We ran r²SCAN on rhombohedral Al3 N7 Sc4 (space group R3m) and found that its directionally averaged hole effective mass (harmonic mean) is 0.463 m_0.

When tetragonal Ag3 Ti2 (space group I4/mmm) (at 10 GPa) is calculated with HSE06, the cell volume per atom is 16 Å³ per atom.

When MoO2 (space group Pa-3) is calculated with OFR2, the near-Fermi-level density of states (DOS, window half-width ≈ 0.4 eV) is 0.313 states/eV per atom, the spin polarisation of the electronic states near the Fermi level is 60.53 % and the largest local magnetic moment (spin contribution) is 1.827 μ_B.

We ran r2SCAN50 on MgCdZn2TeSe3 (space group Pm) and found that its theoretical energy gap is 3.7 eV.

We ran HSE06 on rhombohedral C2 Si1 Zr1 (space group R3m) and found that its theoretical energy gap is 0.3 eV.

We ran GAM on CdHg3Te4 (space group Pmn21) (-2.25% biaxial strain in the (001) plane) and found that its elastic strain energy is 8.004 meV per atom and its average in-plane normal stress (+ tensile, − compressive) is -1.347 GPa.

When monoclinic Cr3 S8 Sn2 (space group C2/m) is calculated with PBEsol+DMFT, the maximum long-time d-shell magnetic moment in the paramagnetic phase is 3.123 μ_B and the maximum instantaneous local moment of a d shell is 3.365 μ_B.

We ran r2SCAN+D3(BJ) on trigonal Mg2 S3 Sc2 Te2 (space group P-3m1) and found that its directionally averaged hole effective mass (harmonic mean) is 3.477 m_0.